Calculated properties

crystal  case  method  remark  N 1s core-electron binding energy (CEBE) from EF on a scale anchored to one measured line [eV]
bare C54-TiSi2(001)  N atom (in C8H24N4Ta; bonded to 2 C and Ta; N-C 1.44 to 1.46 Å, N-Ta 2.04 Å) of reacted Ta(NMe2)5 (split into C8H24N4Ta (on Si and Ti) and C2H6N (on Ti)), coverage 0.64 per nm²  RPBE ΔSCF on r²SCAN+rVV10 geometries  its lab check passed, but had no case like this; the thin slab distorts; the surface is metastable, as it has a lower form; other products may be lower  398.36